{"compound": "the reaction Al(CH3)F* → Al(CH3)* + F* on Al-terminated RuAl(100)", "method": "optB88-vdW//rev-vdW-DF2", "remark": "this method puts whole depositions too far uphill", "ΔE_rxn (species adsorbed separately) [eV]": 0.69}
{"compound": "amorphous GaZnO_x (Ga/Zn = 1/5)", "system": "H atom (neighbours Zn at 1.68 Å (which has 3 O), Zn at 1.77 Å (3 O); nearest O at 2.67 and 2.90 Å) at an O vacancy holding two H (charge +2; as one H on metal and a hydroxyl; the missing O was bonded to 4 Zn; nearest metals Zn at 2.1 Å, Zn at 2.2 Å, Zn at 2.3 Å, Zn at 2.8 Å and Zn at 3.7 Å)", "method": "DFT-r2SCAN", "remark": "such values missed their lab check, which had only other elements; a learned potential made the glass", "quadrupolar coupling C_Q(²H) [MHz]": 0.044, "asymmetry parameter η of the electric field gradient tensor": 0.66}
{"compound": "the reaction Mo(N(CH3)2)4* → Mo(N(CH3)2)3* + N(CH3)2* on Si-terminated Mo3Si(110)", "method": "harmonic transition-state theory on RPBE//rev-vdW-DF2", "remark": "no saddle was found on the path", "log10 k_b (s⁻¹ per site, unit coverages) at 300 °C": -0.4, "log10 of the reactive uptake coefficient per gas-surface collision at T = 300 °C": -9.0}
{"compound": "amorphous InZnO_x (In/Zn = 1/3)", "system": "Zn atom (bonded to 4 O; 3.86 Å from the defect) at interstitial H (charge -1; as a hydroxyl; nearest metals Zn at 2.4 Å, Zn at 2.5 Å, Zn at 2.6 Å, Zn at 2.6 Å and Zn at 2.7 Å)", "method": "HSE06 on r2SCAN geometries", "remark": "such values missed their lab check; a learned potential made the glass; it may ionize in a larger cell; metals trap two of the electrons, and in HSE06 such forms are almost never as stable as charge +1", "⁶⁷Zn quadrupole coupling C_Q (eQV_zz/h) [MHz]": 26.7}